Ge (Fd-3m), interstitial Ag at the perfect screw dislocation, Burgers vector 1/2⟨110⟩, line along ⟨110⟩, core structure: glide set, reconstructed with a double period, one defect per 16.1 Å of line
functional: r²SCAN
shortest bond length of Ag at the dislocation core in the +1 charge state: 2.57 Å
q_Löwdin(Ag) at the dislocation core, defect charge q = +1: 0.70 e
distance from the dislocation core center to the most stable site, q = +1: 0.8 Å
Voronoi excess volume, before segregation, of its most favourable core site at charge +1: 5.4 %

an extra Ag atom in amorphous LaAlO3, charge 0, mean over cells' lowest sites
functional: r²SCAN
remark: this method missed its lab check; a learned potential made the glass
distance from Ag to its nearest neighbor: 2.30 Å

CdTe (#216), interstitial Ag at the Te core of the Frank partial of interstitial type, Burgers vector 1/3⟨111⟩, line along ⟨110⟩, fault plane (111), lowest core structure found, one defect per 18.5 Å of line
functional: r²SCAN
nearest-neighbor distance of Ag in bulk, q = +1: 2.89 Å
Löwdin charge of Ag in the bulk, charge state +1: 0.49 e